1. individual nickel atom adsorbed on the (110) surface of copper under an equibiaxial compressive strain of 3%: transition-state theory on PBEsol with r2SCAN+rVV10's prefactor (remark: not checked against measurements; the prefactor is assumed, and may be tenfold off) adatom-surface atom exchange rate per path at 25 °C 1.2e+09 s⁻¹, adatom-surface atom exchange rate per path at 100 °C 6.7e+09 s⁻¹, adatom-surface atom exchange rate per path at 250 °C 4.6e+10 s⁻¹, adatom-surface atom exchange rate per path at 400 °C 1.3e+11 s⁻¹